Calculated properties

We ran r2SCAN on the La_Hf substitutional defect in the TiN(001)/m-HfO2(010)/TiN(001) heterostructure with 3.7 O/nm² in excess (interface 1, 2.8 Å from the electrode's outermost plane, site with 6 O neighbours, 9.4×10¹³ per cm²) (remark: one site in one model) and found that its number of Bader electrons that the electrode gains from the defect is -0.24, its length of the La atom's shortest bond, to O is 2.25 Å and its Bader charge of the La atom is 2.15 e. We ran HSE06 on O_i in the Ru(0001)-electrode/amorphous SiO2/Ru(0001)-electrode stack with 1.1 nm⁻² of excess O (at interface 2, 1.1 Å away from the last atomic plane of the electrode, 10.5×10¹³ cm⁻²) (remark: one site in one model; run without spin) and found that its number of Bader electrons that the electrode gains from the defect is -0.87 and its Bader charge of the O atom is -0.92 e. We ran LAK on Al on Zr's site in a stack of orthorhombic Hf0.5Zr0.5O2 between TiN(111) electrodes with 5.6 more O per nm² (5.4 Å from the electrode's outer plane at interface 1, in the orthorhombic Hf0.5Zr0.5O2, at a site bonded to 7 O, 6.3×10¹³ per cm²) (remark: one site in one model) and found that its number of Bader electrons that the electrode gains from the defect is -0.36 and its Bader charge of the Al atom is 2.59 e. We ran r2SCAN on O_i in the W(110)-electrode/amorphous HfO2/W(110)-electrode stack with 6.2 nm⁻² of excess O (at interface 2, 1.4 Å away from the last atomic plane of the electrode, 8.8×10¹³ cm⁻²) (remark: one site in one model) and found that its number of Bader electrons that the electrode gains from the defect is -1.01, its length of the O atom's shortest bond, to W is 2.11 Å and its Bader charge of the O atom is -1.28 e. We ran LAK on an O vacancy in an Mo(110)-electrode stack of amorphous SiO2 holding 1.8 more O per nm² (1.6 angstrom from the electrode's outer atomic plane at interface no. 2, bonding partners 3 Mo and 1 Si, 8.9×10¹³ per square centimetre) (remark: one site in one model; only metastable here) and found that its number of Bader electrons that the electrode gains from the defect is 0.40. We ran r2SCAN on an O vacancy in an Mo(110)-electrode stack of amorphous Al2O3 holding 6.2 more O per nm² (1.2 angstrom from the electrode's outer atomic plane at interface no. 1, bonding partners 1 Al and 3 Mo, 8.9×10¹³ per square centimetre) (remark: one site in one model) and found that its number of Bader electrons that the electrode gains from the defect is 1.06 and its shortest distance across the vacancy, Mo-Mo is 2.59 Å. We ran LAK on Cl replacing O in amorphous HfO2 between platinum (111) electrodes (2.1 angstrom from the electrode's outer atomic plane at interface no. 1, bonding partners 2 Hf and 1 Pt, 9.9×10¹³ per square centimetre) (remark: one site in one model; includes another atom's leaving its site; run without spin) and found that its number of Bader electrons that the electrode gains from the defect is 0.43 and its Bader charge of the Cl atom is -0.60 e. We ran r2SCAN on an O vacancy in a stack of amorphous Al2O3 between Ru(0001) electrodes (7.5 Å from the electrode's outer plane at interface 2, in the amorphous Al2O3, at a site bonded to 3 Al, 10.5×10¹³ per cm²) (remark: one site in one model) and found that its number of Bader electrons that the electrode gains from the defect is 1.50 and its shortest distance across the vacancy, Al-Al is 3.46 Å. We ran HSE06 on C on O's site in a stack of monoclinic HfO2(001) between TaN(001) electrodes (2.2 Å from the electrode's outer plane at interface 1, at a site bonded to 2 Hf + 1 Ta, 7.5×10¹³ per cm²) (remark: one site in one model; unstable Bader basins) and found that its number of Bader electrons that the electrode gains from the defect is -0.65 and its Bader charge of the C atom is -1.92 e. We ran r2SCAN on an O vacancy in a sandwich of amorphous HfO2 between Ti3AlC(001) electrodes (in amorphous HfO2, 3.6 Å from the outermost electrode layer at interface 2, site with 3 Hf nearest neighbours, areal density 7.2×10¹³ cm⁻²) (remark: one site in one model) and found that its number of Bader electrons that the electrode gains from the defect is 0.00 and its shortest distance across the vacancy, Hf-Hf is 3.26 Å. When carbon interstitial in an ruthenium(0001)/amorphous HfO2/ruthenium(0001) stack (at interface 1, 1.0 Å away from the last atomic plane of the electrode, 10.5×10¹³ cm⁻²) is calculated with r2SCAN (remark: one site in one model), the number of Bader electrons that the electrode gains from the defect is -0.70, the length of the C atom's shortest bond, to Ru is 1.9 Å and the Bader charge of the C atom is -0.83 e. We ran PBEsol on N_O in the TiN(001)/m-ZrO2(010)/TiN(001) stack (3.4 Å from the electrode's outer plane at interface 1, in the monoclinic ZrO2, at a site bonded to 1 Ti + 2 Zr, 9.2×10¹³ per cm²) (remark: one site in one model; the defect moves or rebonds away from this site) and found that its number of Bader electrons that the electrode gains from the defect is -0.30 and its Bader charge of the N atom is -1.59 e. We ran PBEsol on H substituting for O in a stack of amorphous SiO2 sandwiched between TaN(001) electrodes, with 4.0 nm⁻² of excess O (2.6 angstrom from the electrode's outer atomic plane at interface no. 1, bonding partners 1 Si and 1 Ta, 8.0×10¹³ per square centimetre) (remark: one site in one model) and found that its number of Bader electrons that the electrode gains from the defect is 0.53 and its Bader charge of the H atom is -0.66 e. When oxygen interstitial in an platinum(111)/amorphous SiO2/platinum(111) stack (at interface 1, 2.0 Å away from the last atomic plane of the electrode, 9.9×10¹³ cm⁻²) is calculated with HSE06 (remark: one site in one model; run without spin), the number of Bader electrons that the electrode gains from the defect is -0.91 and the Bader charge of the O atom is -1.28 e. When interstitial H in a stack of monoclinic HfO2(010) between Mo(110) electrodes with 5.6 more O per nm² (at interface 1, 1.6 Å away from the last atomic plane of the electrode, 9.4×10¹³ cm⁻²) is calculated with LAK (remark: one site in one model), the number of Bader electrons that the electrode gains from the defect is -0.34 and the Bader charge of the H atom is -0.54 e. When hydrogen interstitial in an tungsten(110)/amorphous Al2O3/tungsten(110) stack (at interface 1, 1.1 Å away from the last atomic plane of the electrode, 8.8×10¹³ cm⁻²) is calculated with HSE06 (remark: one site in one model; unstable Bader basins), the number of Bader electrons that the electrode gains from the defect is -0.36 and the Bader charge of the H atom is -0.48 e. We ran PBEsol on an O vacancy in a sandwich of amorphous Al2O3 between TaN(001) electrodes (1.9 angstrom from the electrode's outer atomic plane at interface no. 1, bonding partners 2 Al and 1 Ta, 8.0×10¹³ per square centimetre) (remark: one site in one model) and found that its number of Bader electrons that the electrode gains from the defect is 0.68. We ran r2SCAN on the C_O substitution in the TiN(001)/amorphous Al2O3/TiN(001) sandwich (2.1 angstrom from the electrode's outer atomic plane at interface no. 1, bonding partners 3 Al and 1 Ti, 8.6×10¹³ per square centimetre) (remark: one site in one model) and found that its number of Bader electrons that the electrode gains from the defect is -0.82, its length of the C atom's shortest bond, to Al is 1.86 Å and its Bader charge of the C atom is -2.49 e. When interstitial N in a stack of amorphous SiO2 between W(110) electrodes with 1.8 more O per nm² (1.3 Å from the electrode's outer plane at interface 1, 8.8×10¹³ per cm²) is calculated with LAK (remark: one site in one model), the number of Bader electrons that the electrode gains from the defect is -0.53 and the Bader charge of the N atom is -1.82 e. When F on O's site in a stack of amorphous HfO2 and amorphous SiO2 between TiN(001) electrodes with 1.7 more O per nm² (site 2.1 Å from the electrode's outer plane (interface 2, amorphous SiO2), 1 Si + 1 Ti neighbours, 8.6×10¹³ /cm²) is calculated with LAK (remark: one site in one model), the number of Bader electrons that the electrode gains from the defect is 0.47 and the Bader charge of the F atom is -0.90 e. When TaC(001)/m-HfO2(001)/TaC(001) stack with an interstitial O (at interface 1, 2.6 Å away from the last atomic plane of the electrode, 7.5×10¹³ cm⁻²) is calculated with HSE06 (remark: one site in one model; the defect moves or rebonds away from this site), the number of Bader electrons that the electrode gains from the defect is -0.94 and the Bader charge of the O atom is -1.28 e. When Al_Hf in W(001)/o-Hf0.5Zr0.5O2/W(001) (7.5×10¹³ defects/cm² in orthorhombic Hf0.5Zr0.5O2, on a site with 6 O neighbors, 3.1 Å from the electrode's surface plane at interface 1) is calculated with LAK (remark: one site in one model), the number of Bader electrons that the electrode gains from the defect is -0.41 and the Bader charge of the Al atom is 2.58 e.